{"formula": "PbSnSSe", "sg": "P2/m", "xc": "r2SCAN", "a [Å]": 7.348, "b-axis lattice constant [Å]": 4.241, "lattice constant c [Å]": 7.349}